Simulation summary

Q: What does MACE-MPA-0 (machine-learned potential) give for Rb2NiTe2 (space group Immm) (-2% uniaxial strain along [010])?
A: The lowest q = 0 optical phonon frequency ν_opt (minus sign if imaginary) is 45.55 cm^-1.

Task: estimate the r²SCAN result for Sr2TiNbO6 (space group I4/m).
Answer: atomic volume 12.6 Å3/atom

Q: What does PBE give for TiMoN2 (space group P-3m1, #164) (fixed ZrMoN2 cell) (remark: doubtful)?
A: The D(E) averaged from about 0.2 eV below to about 0.2 eV above E_F is 0.340 states/eV per atom.

Q: What does EAM (force field) give for FePtNi (space group P3m1, #156) (-1% isotropic strain within the (0001) plane)?
A: The atomic volume is 12.0 Å3/atom.

Q: What does PET-MAD-S 1.6 (machine-learned potential) give for CuGa5Se8 (space group P-42m, #111) (-1.2% uniaxial strain parallel to [110])?
A: The E(ε) − E(0) is 0.969 meV atom⁻¹ and the uniaxial tensile stress (negative in compression) is -1.053 GPa.

Task: estimate the PBE+D3(BJ) result for In2SbBr (space group P-6m2, #187) (at a pressure of 4 GPa).
Answer: D(E) averaged from about 0.2 eV below to about 0.2 eV above E_F 0.374 states/eV per atom

As measured, Ga0.5In0.5As (alloy, F-43m) has a band gap of 0.72 eV (polycrystal, 300 K, direct, n = 5e16 to 2.5e18 cm-3, photoconductivity).
Q: What does PBE give for InGaAs2 (space group Fdd2, #43) (remark: doubtful: the gap is so narrow that the bands may be crossed or inverted)?
A: The calculated E_gap is 0.02 eV.

Task: estimate the PBEsol result for rock-salt CaSe (space group Fm-3m).
Answer: atomic volume 25.2 Å3/atom